First-principles data

When the F–Nb complex (F_{O}–Nb_{Hf}) in monoclinic hafnium oxide (charge +1, spin 1/2, on the O site with 3 Hf at a mean 2.08 Å, about C1 symmetry, nucleus: Hf with 7 O at 2.03 to 2.28 Å, 3.35 Å from the atom with the most spin) is calculated with PBEsol on HSE06 geometries (remark: hardly checked against measurements for such a metal; the isotropic part lacks core polarization), the ¹⁷⁷Hf Fermi contact hyperfine interaction is 13.1 MHz and the dipolar ¹⁷⁷Hf hyperfine coupling constant T (A∥ = a_iso + 2T) is 0.56 MHz.